At the r2SCAN level, rhombohedral ZnCd2MgTe4 (R3m, No. 160) ((0001) biaxial strain, ε = -2.25%) shows an orientationally averaged effective hole mass (harmonic average) of 0.341 m₀, a strain energy of 8.475 meV atom⁻¹ and an avg. in-plane stress (+ = tension) of -1.780 GPa. According to PBEsol, orthorhombic SnZrPb2O6 (Pmm2, No. 25) ((001) biaxial strain, ε = +1%) (remark: doubtful) has an orientationally averaged effective hole mass (harmonic average) of 1.358 m₀. At the WC level, rhombohedral ordered GeS0.25Te0.75 (R3m, No. 160) (remark: doubtful: the gap is so narrow that the bands may be inverted) shows an orientationally averaged effective hole mass (harmonic average) of 0.084 m₀. According to LDA, rhombohedral Au3LiNa2C6 (R32, No. 155) has an orientationally averaged effective hole mass (harmonic average) of 0.903 m₀. At the rVV10 level, trigonal ordered SnTe0.25S1.75 (P3m1, No. 156) (+3% biaxial (0001) strain at constant perpendicular cell length) (remark: doubtful) shows an orientationally averaged effective hole mass (harmonic average) of 1.171 m₀. According to LDA, Cd8S6TeSe (Pm) has an orientationally averaged effective hole mass (harmonic average) of 0.241 m₀. According to rev-vdW-DF2, triclinic CF5NS2 (P-1, No. 2) (+2% biaxial (100) strain at constant perpendicular cell length) (remark: doubtful) has an orientationally averaged effective hole mass (harmonic average) of 6.598 m₀. At the r2SCAN+D3(BJ) level, monoclinic C12H8O2S (C2/c, No. 15) (at 1 GPa) shows an orientationally averaged effective hole mass (harmonic average) of 2.486 m₀.